binary-encounter-Bethe (BEB) theory on Hartree-Fock orbitals with an ωB97M-V threshold run on gaseous SiH2(SH), name: dihydrido(sulfanyl)silicon (remark: not checked against measurements) finished: k_ion (Maxwellian electrons, k_BT = 2 eV) = 4.5e-16 m³/s, k_ion (Maxwellian electrons, k_BT = 3 eV) = 2.9e-15 m³/s, k_ion (Maxwellian electrons, k_BT = 5 eV) = 1.6e-14 m³/s, k_ion (Maxwellian electrons, k_BT = 10 eV) = 7e-14 m³/s
DFT (r2SCAN) run on 180° wall between polar domains on the (11-20) plane of wurtzite CdS, the armchair inversion boundary, at -3% biaxial strain across the polar axis (remark: not checked against measurements) finished: areal energy density of the domain wall = 152.4 mJ/m², Peierls barrier of the domain wall per unit area = 127.1 mJ/m², change in polarization across the domain wall = 117.2 μC/cm²
r2SCAN+rVV10 run on polar o-ZrO2 with 6.25% of the cations replaced by Ce, clamped to the polar phase's (001) plane at 0% biaxial strain, in its own lowest orientation, one quasi-random Zr30Ce2O64 cell (remark: not checked against measurements) finished: total energy relative to the ferroelectric orthorhombic (Pca2_1) film = 0.0 meV per formula unit
DFT (r2SCAN) run on ZnO, interstitial tin diffusion, path: the lowest for long-range travel within one plane, charge +2 (remark: a rival form or path lies close; not checked against measurements) finished: lowest principal value of the elastic dipole difference, saddle point minus orientation-averaged ground state (positive = expansive) = -5.6 eV, middle eigenvalue of ΔP = P_saddle − ⟨P_ground state⟩, with ⟨ ⟩ the average over orientations (positive for lattice expansion) = -3.7 eV, largest principal value of the saddle-point elastic dipole tensor relative to the orientationally averaged ground-state dipole tensor (positive for lattice expansion) = 0.6 eV
one-shot HSE06 on r2SCAN+rVV10 orbitals and geometries run on isolated slab with 5 metal-atom layers built from bulk ferroelectric Pca21 ZrO2 in the (111) orientation, polar axis c, with 4 × (O replaced by NH) on each face per 46 Å² cell (remark: this method missed its lab check; sensitive to the arrangement of H; the k-mesh can miss a band edge) finished: ionisation energy from the bulk band edge (polarisation's positive face) = 5.59 eV, ionisation potential from the bulk valence band maximum at the negatively polarised face = 6.87 eV
DFT (LDA) run on layered hexagonal phase of GaN containing calcium at 12.5% and titanium at 12.5% of the cation sites, constrained to stay flat, stress-free, one quasi-random Ga36Ca6Ti6N48 cell (remark: not checked against measurements) finished: a lattice parameter = 3.388 Å, lattice constant c = 4.572 Å
transition-state theory on r2SCAN+rVV10 run on pristine TiN(100), tricarbonyl(trimethylenemethane)ruthenium adsorbed on a full inhibitor layer of trimethoxy(propyl)silane (bound by Si(nPr)(OMe)3 → SiC5H13O2* + CH3O*; 1.7 per nm²), 1.78 nm² cell (remark: not checked against measurements; its electronic state is in doubt; with estimated vibrations) finished: log10(k_des/s⁻¹) for molecular desorption at 150 °C = 12.8
ωB97M-V//ωB97X-D3(BJ) run on gas-phase dissociative ionization e⁻ + GaCl(OEt) → Ga(OEt)⁺ + Cl + 2 e⁻ (remark: not checked against measurements) finished: thermodynamic threshold (T = 0 K) = 10.89 eV
DFT (r2SCAN) run on wurtzite AlN co-doped with Zn (25% of cation sites) and Ti (25% of cation sites), stress-free, one quasi-random Al24Zn12Ti12N48 cell, single domain (remark: not checked against measurements) finished: piezoelectric stress coefficient e33 = 1.50 C m⁻², piezoelectric stress coefficient e31 = -0.45 C m⁻², piezoelectric stress coefficient e15 = -0.19 C m⁻², piezoelectric modulus e31,f of a laterally clamped film = -1.14 C m⁻²
DFT (LDA) run on In-Nb co-doped m-ZrO2 (P21/c), 3.12 cat% In and 3.12 cat% Nb, stress-free, one quasi-random Zr30InNbO64 cell (remark: not checked against measurements) finished: shortest cell edge in the pseudocubic setting = 5.080 Å, intermediate-length cell edge in the pseudocubic setting = 5.178 Å, pseudocubic long-axis length = 5.237 Å
r2SCAN-D4//ωB97X-D3(BJ) run on gas-phase ion-pair formation e⁻ + SiCl2(py) → SiCl(py)⁺ + Cl⁻ + e⁻, py: pyridine (remark: not checked against measurements) finished: thermodynamic threshold (T = 0 K) = 6.51 eV
optB88-vdW//rev-vdW-DF2 run on reaction H2* + F* → HF* + H* on Si-terminated MnP-type RhSi(011) (axes b < a < c) (remark: the same calculation in rev-vdW-DF2 missed its lab check; a lower path, on which other bonds change too, may exist) finished: E_a relative to separately adsorbed reactants = 1.61 eV
harmonic transition-state theory on rev-vdW-DF2 run on the reaction Mo(OH)Cl3* → MoOCl3* + H* on Mo(110) (remark: this method missed its lab check on barriers) finished: log10 of the forward rate constant in s⁻¹ at 200 °C = 5.5, log10 of the forward rate constant in s⁻¹ at 300 °C = 6.8, log10 of the forward rate constant in s⁻¹ at 400 °C = 7.7, log10 of the reverse rate coefficient in s⁻¹ per surface site at 300 °C, for unit coverages of the reacting species = -1.3
PBE0-D3(BJ) run on gas-phase reaction Sb(OtBu)3 → Sb(OtBu)2 + OtBu finished: d(Sb-O) to the leaving ligand in the reactant = 1.968 Å, total Mayer-Wiberg bond order to the leaving ligand = 0.71, relaxed force constant of the cleaved bond, before cleavage = 280 N/m, sum of Bader atomic charges over the leaving ligand in the reactant = -0.64 e, electronic bond dissociation energy without fragment relaxation = 326 kJ mol⁻¹
rev-vdW-DF2//r2SCAN+rVV10 run on amorphous SiO2 with 4.1 OH per nm², reaction [C5H15N2Si]* + Ru(tmm)(CO)3 → [C5H15N2Si]Ru(tmm)(CO)2* + CO (Ru(tmm)(CO)3 = tricarbonyl(trimethylenemethane)ruthenium) at a full inhibitor layer of tris(dimethylamino)(methyl)silane (bound by SiMe(NMe2)3 + H* → SiC5H15N2* + C2H7N; 1.4 per nm²), 1.45 nm² cell (remark: not checked against measurements; one patch of a glass that a learned potential made; the slab has a lower form) finished: ΔE_r for forming the adsorbed products from the non-interacting reactants = 0.70 eV, ΔE, separated reactants → separated products = 0.91 eV
r2SCAN ΔSCF run on amorphous oxide with a metal composition of In:Ga:Zn = 2:1:3, Zn atom (neighbours O at 1.91, 1.97 and 2.08 Å; H at 1.61 Å; nearest metal Zn at 3.03 Å; 1.61 Å from the defect) at an O vacancy holding one H (charge -1; as H on metal; the missing O was bonded to 2 In and 1 Zn; nearest metals Zn at 1.8 Å, In at 2.1 Å, In at 2.3 Å, In at 3.3 Å and In at 3.4 Å) (remark: not checked against measurements; a learned potential made the glass; metals trap two of the electrons, and in HSE06 such forms are almost never as stable as charge +1; includes a lasting rearrangement of the glass; without the cell's charged background, about 0.2 eV higher per unit of positive charge) finished: ΔBE(Zn 2p) relative to the Zn mean in the defect-free film = 0.41 eV
DFT (r2SCAN) run on Ir adatom on fcc Ir(311), ideal cut (remark: this method missed its lab check; uses lower magnetic states in which it wasn't relaxed) finished: migration barrier along [0-11] = 1.00 eV, E_a (E_f + E_m) for diffusion along [0-11] = 1.53 eV, diffusion barrier E_m perpendicular to [0-11] = 1.58 eV, activation energy Q for diffusion across the [0-11] direction, including formation and migration = 2.11 eV
HISS run on N vacancy near the interface of Si3N4 on the polar faces of Al0.25Ga0.75N, 3.4 Å into the amorphous Si3N4 from interface 1, the metal face, (0001), of Al0.25Ga0.75N against Si3N4, at a site bonded to 3 Si (remark: one site in one model; includes a wider rearrangement of the stack; the same calculation in HSE06 missed its lab check) finished: Hubbard U of the defect level, U_eff, with q = 0 as the middle charge state = 0.30 eV
hybrid DFT (HSE06) run on theta-Al2O3, interstitial hydrogen paired with interstitial hydrogen (H_{i}–H_{i}), in its lowest form at each charge (remark: the pair may not be bound; not checked against measurements) finished: transition level ε(+2/0) measured from the VBM = 3.47 eV, pressure coefficient of the (+2/0) transition level relative to the valence band maximum = 2 meV/GPa, pressure coefficient of E_C − ε(+2/0) = 44 meV/GPa
transition-state theory on rev-vdW-DF2//r2SCAN+rVV10 run on W (110), bare, dichlorobis(cyclopentadienyl)hafnium adsorbed on a full inhibitor layer of acetic acid (bound by AcOH → C2H3O2* + ½ H2; 7.4 per nm²), 1.48 nm² cell, gas at 10 Pa (remark: not checked against measurements; with estimated vibrations) finished: log10 of the equilibrium fractional coverage by the intact molecule at 250 °C, ignoring reactions = -10.2
CCSD(T)//PBE0-D3(BJ) run on gas-phase reaction W(CF3)F5 → WF5 + CF3 finished: DH_298 (bond dissociation enthalpy) = 167.7 kJ mol⁻¹
rev-vdW-DF2 run on B_Se in free-standing monolayer 2H-WSe2 (remark: not checked against measurements) finished: formation energy when neutral (from α-B and solid Se) = 3.27 eV
HSE06+rVV10 on r2SCAN+rVV10 geometries run on free-standing monolayer h-BN with a six-atom hole (one ring) whose 6 rim atoms each carry one H, in a periodic sheet of 72 atoms finished: vacuum-referenced HOMO energy = -6.64 eV, lowest unoccupied molecular orbital (LUMO) energy with respect to vacuum = -1.07 eV
rev-vdW-DF2 run on decomposition of SiClOH* into SiOH* and Cl* over the Mo/Si-terminated (110) facet of MoSi2 in its tetragonal phase (remark: not checked against measurements) finished: reaction energy with each species adsorbed separately = -0.23 eV
RPBE on r2SCAN geometries run on WSi2 (I4/mmm), glide by [100] on the (011) slip plane, between atomic planes 0.99 Å apart, under 2% compressive biaxial strain in the plane (remark: not checked against measurements) finished: γ_usf with in-plane atomic positions held fixed and relaxation along the plane normal = 2031 mJ/m²
PBE0-D3(BJ) run on gaseous AuCl(NCMe), NCMe: acetonitrile finished: molecular dipole moment = 10.63 D, highest occupied molecular orbital (HOMO) energy = -7.00 eV, calculated HOMO/LUMO gap, ΔE_H-L = 6.07 eV, zero-point vibrational energy = 127.1 kJ mol⁻¹, standard absolute molar entropy, 298 K = 343 J/(mol K), harmonic vibrational frequency of the most intense IR band = 1456 1/cm
harmonic transition-state theory on r2SCAN+rVV10//rev-vdW-DF2 run on the reaction CCHCHCHCC* → CCCHCHCC* + H* on Al/Ni-terminated NiAl(110) (remark: the same calculation in rev-vdW-DF2 missed its lab check on barriers) finished: log10 of the forward rate constant in s⁻¹ at 200 °C = 4.5, log10 of the forward rate constant in s⁻¹ at 300 °C = 6.0, log10 of the forward rate constant in s⁻¹ at 400 °C = 7.1, log10 of the reverse rate coefficient in s⁻¹ per surface site at 300 °C, for unit coverages of the reacting species = 4.6
PBEsol on HSE06 geometries run on GaAs, oxygen substituting for arsenic paired with the gallium vacancy (O_{As}–V_{Ga}), charge -1, spin 1/2, about Cs symmetry, nucleus: As with 4 Ga at 2.45 to 2.50 Å, 4.17 Å from the atom with the most spin, mean of 2 alike finished: ⁷⁵As NQCC = 13.0 MHz, atomic spin population (Voronoi partitioning) = 0.036 electrons
B2GP-PLYP-D3(BJ)//ωB97X-D3(BJ) run on the gas-phase dissociative ionization e⁻ + MgF(NH2) → Mg(NH2)⁺ + F + 2 e⁻ (remark: not checked against measurements) finished: thermodynamic threshold (T = 0 K) = 13.16 eV
r2SCAN+rVV10 run on F-covered bixbyite Y2O3(111) with 3.1 F atoms per nm², top Y atom (originally bonded to 3 O and 3 F) carrying 2 CH3 (the surface has 2 F fewer), 1.94 nm² cell (remark: a state may be metastable) finished: Bader charge on Y = 2.18 e, total Bader charge of the ligands = -1.50 e, Y atom outward displacement = 0.01 Å, shortest bond distance from the Y atom to the surface = 2.18 Å, remaining back-bond count of the Y atom to the surface = 4
HSE06 on r2SCAN geometries run on a-InGaZnO4 (low density, 4.75 g/cc), Ga atom (bonded to 4 O; 2.74 Å from the defect) at an O vacancy (charge +2; the missing O was bonded to 2 In and 1 Ga; nearest metals In at 1.9 Å, In at 2.5 Å, Ga at 2.7 Å, Ga at 3.4 Å and In at 3.8 Å) (remark: such values missed their lab check; a learned potential made the glass) finished: ⁷¹Ga NMR quadrupolar coupling parameter C_Q = -25.0 MHz
RPBE run on vacant O site near the boundary between non-crystalline HfO2 and non-crystalline InGaZn4O7, 6.7 Å into the amorphous InGaZn4O7 from interface 1, total charge 0, reaction: the O vacancy + H2 → 2 H on its cations (remark: one path at one site in one model; not checked against measurements) finished: forward barrier height = 1.58 eV, reverse energy barrier = 0.67 eV, energy of reaction (final minus initial state) = 0.92 eV